Computed values

Au2HfMg (P4/mmm) | DFT-r2SCAN | average volume per atom: 18.4 Å3/atom
Rh2Nb (Cmmm) | DFT-r2SCAN | average volume per atom: 14.9 Å3/atom